Simulation summary

KCs4H5, (11-20)-oriented slab, about 9 Å thick (on the ordered crystal's own axes), with Li for the outermost Cs by HSEsol → ionization potential (IP) 4.6 eV